First-principles data

crystal, case, theory, remark, rise of the absorption edge (undoped host with as many electrons in rigid bands) [eV], optical effective mass (undoped host with as many electrons in rigid bands) [m_e], unscreened plasma energy (undoped host with as many electrons in rigid bands) [eV]
SnO2 (P42/mnm) heavily doped with H to 1.7×10²¹ cm⁻³ (3.12% substitution of O), "regularly spaced neutral dopants, constrained to the pristine r2SCAN cell, no SO coupling", TASK on r²SCAN geometries, the same calculation in HSE06 missed its lab check, 1.736, 0.458, 2.28